Calculated properties

1. thermal ALD of MoSi2 on Si-terminated hexagonal MoSi2(10-11) from MoOCl4, then Si2H6, doses: 10 Pa for 2 s then 100 Pa for 10 s, with 5 s purges: a mean-field microkinetic model on rev-vdW-DF2 (worse than guessing on published processes) (remark: this model missed its lab check; some by-products' volatility is assumed; whether it grows is reversed if a metal atom can join or leave the film with one halogen; saturation is unsure, as dense layers rebuild the surface; rests on which adsorbates are assumed to crowd each other; the film may be impure; by-products leave only because the model's crowding weakens their binding; a dose's limit may be the assumed depth at some temperatures) ALD window start temperature (temperature scan 50 to 400 °C) 400 °C, atomic layer deposition window, upper temperature (scanned 50–400 °C) 400 °C
2. thermal ALD of Ru on Ru(10-15) using Ru(DMPD)2 and O2, doses: 10 Pa for 2 s then 100 Pa for 10 s, with 5 s purges, dmpd: 2,4-dimethylpentadienyl: a mean-field microkinetic model on rev-vdW-DF2 (worse than guessing on published processes) (remark: this model missed its lab check; every site acts as a step edge in the model; the precursor already loosens a ligand as it lands; the model has no sink for the precursor's carbon, so any that stays limits growth; saturation is unsure, as dense layers rebuild the surface; rests on which adsorbates are assumed to crowd each other; the precursor may go on decomposing, so the real window may end far lower; the film may be impure) ALD window start temperature (temperature scan 50 to 400 °C) 175 °C